DFT results

formula & symmetry & case & theory & cell parameter a [Å] & length of lattice vector b [Å] & length of lattice vector c [Å] & average distance from the dopant site to its 2 nearest neighbors [Å] & relative change in mean atomic volume [%] \\
\hline
Ta5B6 & Cmmm & N substituting for B (site 3 of 3), 16.7% N & r2SCAN & 3.091 & 24.61 & 3.178 & 2.145 & 3.280 \\